According to TASK, an O vacancy with added F near the interface of amorphous Al2O3 on amorphous SiO2 (1.7 Å into the amorphous SiO2 from interface 1) (remark: one site in one model; includes a wider rearrangement of the stack; the same calculation in HSE06 missed its lab check) has a (+1/-1) charge transition level above the VBM of amorphous Al₂O₃ of 4.21 eV.